Computed values

r2SCAN+rVV10 predicts that the (0 0 1) surface of Ba2Cd2Sb3 (C2/m, no. 12) (outermost layer Ba, subsurface Sb) has a calculated surface band gap of 0.00 eV.
r2SCAN meta-GGA gives the (0 0 1) surface of Sr2NbN3 (C2/c, no. 15) (outermost layer N, subsurface Sr) a calculated surface band gap of 2.25 eV.
r2SCAN+rVV10 predicts that the (1 0 0) surface of Ba2MnS3 (Pnma, no. 62) (outermost layer Ba, subsurface S (out of MnS), Ba, S, Mn (out of MnS) and S) has a calculated surface band gap of 1.50 eV.
r2SCAN meta-GGA predicts that the (201) surface of Mg2CoH5 (P4/nmm) (ending in 2 H (out of CoH4) over half a plane of Mg2H2, CoH2 (out of CoH4) and 2 Mg) has a calculated surface band gap of 0.39 eV.
r2SCAN+rVV10 gives the (100) surface of KAlTe2 (I4/mcm) (ending in Te over KAl) a calculated surface band gap of 2.10 eV.
r2SCAN+rVV10 gives the (0 0 1) surface of Cs3AsSe4 (Pnma, no. 62) (outermost layer Se, subsurface 2 Cs) a calculated surface band gap of 1.79 eV.
r2SCAN meta-GGA gives the (1 1 1) surface of cubic Y2O3 (Ia-3, no. 206) (outermost layer 3 O, subsurface 3 O and 3 O) a calculated surface band gap of 3.64 eV.
r2SCAN meta-GGA gives the (1 1 1) surface of Ca2SnO2S2 (C2/m, no. 12) (outermost layer O, subsurface S) a calculated surface band gap of 2.76 eV.
r2SCAN meta-GGA predicts that the (1 0 1) surface of Sr3V2H2O5 (Immm, no. 71) (outermost layer half a layer of Sr, subsurface H, Sr and O) has a calculated surface band gap of 0.71 eV.
r2SCAN+U predicts that the (10-10) surface of LaCrTeO6 (P-31c, no. 163) (outermost layer Cr (out of CrTe), subsurface half a layer of O, half a layer of O, Te (out of CrTe) and La2O4) has a calculated surface band gap of 2.15 eV.